First-principles data

| Crystal | Symmetry | System | Method | Remark | Surface energy [J/m2] |
|---|---|---|---|---|---|
| Hg6SeTe5 | Cm, monoclinic | (010) face, thickness t = 6.8 Å | PBE+D3 | doubtful: it includes the strain energy of another functional's geometry | 0.28 |